{"compound": "simple cubic Se", "method": "PW91", "density of states within about 0.4 eV of the Fermi level [states/eV per atom]": 0.479}
{"compound": "TiNbCN", "space_group": "P-6m2, No. 187", "system": "neutral vacant N site (next to 1 Nb and 4 Ti), 36-atom cell", "method": "PBEsol", "density of states within about 0.4 eV of the Fermi level [states/eV per atom]": 0.467}
{"compound": "cubic Laves phase ZrW₂", "system": "neutral vacant Zr site, 24-atom cell", "method": "rev-vdW-DF2", "density of states within about 0.4 eV of the Fermi level [states/eV per atom]": 0.757}
{"compound": "Pt3PdSi4", "space_group": "Pmc21", "system": "Ga substituting for Pt (site 1 of 3), 16.7% Ga", "method": "LDA", "density of states within about 0.4 eV of the Fermi level [states/eV per atom]": 0.317}
{"compound": "Li₃AgAuF₅", "space_group": "Imm2, No. 44", "method": "r2SCAN", "remark": "doubtful", "density of states within about 0.4 eV of the Fermi level [states/eV per atom]": 0.147}
{"compound": "YTi₂Ga₄", "space_group": "I4/mmm, No. 139", "method": "PBE", "density of states within about 0.4 eV of the Fermi level [states/eV per atom]": 0.802}
{"compound": "rock-salt SnAs", "system": "Sb incorporated on the As sublattice, 12.5% Sb", "method": "PBEsol", "remark": "doubtful", "density of states within about 0.4 eV of the Fermi level [states/eV per atom]": 0.413}
{"compound": "Heusler MnAu₂Al", "system": "neutral antisite Au on the Al sublattice, 32-atom cell", "method": "PBE", "density of states within about 0.4 eV of the Fermi level [states/eV per atom]": 0.417, "spin polarisation near the Fermi level [%]": -27.50, "net spin moment of the cell [μB]": 31.32, "largest spin moment on one atom [μB]": 3.809}
{"compound": "Ta", "space_group": "Im-3m", "system": "Mo substituting for Ta, 6.25% Mo", "method": "PW91", "density of states within about 0.4 eV of the Fermi level [states/eV per atom]": 1.259}
{"compound": "Ba2LaCu2TaO8", "space_group": "P4/mmm", "method": "PBEsol", "density of states within about 0.4 eV of the Fermi level [states/eV per atom]": 0.158}
{"compound": "AlB2-type TaB₂", "system": "neutral H interstitial, under +0.75% of biaxial strain in the (0001) plane, 24-atom cell", "method": "r2SCAN", "density of states within about 0.4 eV of the Fermi level [states/eV per atom]": 0.303}
{"compound": "Hf₂S", "space_group": "P6₃/mmc, No. 194", "system": "neutral vacant Hf site, 24-atom cell", "method": "WC", "remark": "doubtful", "density of states within about 0.4 eV of the Fermi level [states/eV per atom]": 0.516}